Simulation summary

AlZrTaO6 (P42nm), (100) surface, 4.7 Å film by HSE06 → theoretical band gap 5.33 eV
Nb3Al2C (P4_132, cubic), O substitutional on C (O_C), 1/4 substitution by GGA-PBEsol → substitution energy -2.78 eV
RuCoNiAl (I-4m2, tetragonal), neutral B in an interstitial position (B_i), relative to the pure elements, supercell of 32 atoms by GGA-PBEsol → formation energy -0.24 eV
8H-SiC (P63mc), Cd substituting for Si (site 3 of 4), 3.12% Cd by GGA-PBEsol (remark: doubtful: the moment doesn't fit the electron count, so bands are partly filled on this k-mesh) → net spin moment of the cell 0.625 μB, largest spin moment on one atom 0.048 μB